Computed values

Q: What does DD-PBE0 on HSE06 geometries give for Cd on Sn's site in rutile SnO2 [P42/mnm] (charge 0, spin 1, about D2h symmetry, nucleus: Sn with 6 O at 2.06 to 2.07 Å, 4.21 Å from the atom with the most spin, mean of 8 alike) (remark: the isotropic part lacks core polarization)?
A: The isotropic ¹¹⁹Sn hyperfine coupling a is 11.0 MHz and the axial ¹¹⁹Sn hyperfine coupling b (A∥ = a + 2b) is -0.23 MHz.